* CZr<sub>2</sub> in P-31m, trigonal: HSE (remark: doubtful: it includes the strain energy of another functional's geometry) formation energy from the elements -0.63 eV atom⁻¹
* In3Ga2PAs4 in Imm2: DFT-LDA (remark: doubtful: it includes the strain energy of another functional's geometry) formation energy from the elements -0.23 eV atom⁻¹